First-principles data

formation of solid molybdenum from MoO2F2(g) and 3/2 HCHO(g) with evolution of 3/2 CO2(g), 1/2 H2O(g) and 2 HF(g) by ωB97M(2) with measured sublimation enthalpies (remark: the same calculation in ωB97M-V missed its lab check) → reaction enthalpy at 298 K -0.99 eV
reaction Rh(MeCp)(chd)(g) + 24 H2O(g) → Rh(s) + 12 CO2(g) + 63/2 H2(g), chd: 1,3-cyclohexadiene by ωB97M(2) with measured sublimation enthalpies (remark: the same calculation in ωB97M-V missed its lab check) → reaction enthalpy at 298 K 9.20 eV
reaction Ru(tmm)(CO)3(g) + 11 O3(g) → Ru(s) + 7 CO2(g) + 3 H2(g) + 11 O2(g), tmm: trimethylenemethane by CCSD(T) with measured sublimation enthalpies → reaction enthalpy at 298 K -40.77 eV
the reaction IrCp(CO)2(g) + 23/2 O3(g) → Ir(s) + 5 CO2(g) + 2 CO(g) + H2(g) + 23/2 O2(g) + 3/2 H2O(g) by ωB97M(2) with measured sublimation enthalpies (remark: the same calculation in ωB97M-V missed its lab check) → reaction enthalpy at 298 K -44.88 eV
reaction TiCpCl3(g) + 9/2 [AlH(CH3)2]2(g) → TiAl(s) + AlCp(g) + 6 Al(CH3)3(g) + AlCl3(g) + 9/2 H2(g) by ωB97M(2) with measured sublimation enthalpies and rev-vdW-DF2's formation energy of the solid (remark: the same calculation in ωB97M-V missed its lab check) → reaction enthalpy at 298 K 4.03 eV
reaction Ti(N(CH3)2)4(g) + 2 SiH3CH3(g) → TiSi2(s) + 4 CH3NCH2(g) + 4 H2(g) + 2 CH4(g) by CCSD(T) with measured sublimation enthalpies and rev-vdW-DF2's formation energy of the solid → reaction enthalpy at 298 K 3.33 eV
the reaction Ni(Me-amd)2(g) + 2/3 Si3H8(g) → NiSi2(s) + 2 HMe-amd(g) + 5/3 H2(g), HMe-amd: N,N'-dimethylacetamidine, Me-amd: N,N'-dimethylacetamidinate by ωB97M-V with measured sublimation enthalpies and rev-vdW-DF2's formation energy of the solid (remark: this method missed its lab check) → reaction enthalpy at 298 K -3.12 eV
reaction MoCl4(g) + Si3H8(g) → MoSi2(s) + SiCl4(g) + 4 H2(g) by ωB97M(2) with measured sublimation enthalpies and rev-vdW-DF2's formation energy of the solid (remark: the same calculation in ωB97M-V missed its lab check) → reaction enthalpy at 298 K -5.62 eV
reaction 2 Ir(CH2CHCH2)(CO)3(g) + 11 AlH3(N(CH3)3)(g) → Ir2Al9(s) + 2 AlH2(CH2CHCH2)(g) + 11 N(CH3)3(g) + 6 CO(g) + 29/2 H2(g) by ωB97M-V with measured sublimation enthalpies and rev-vdW-DF2's formation energy of the solid (remark: this method missed its lab check) → reaction enthalpy at 298 K -0.43 eV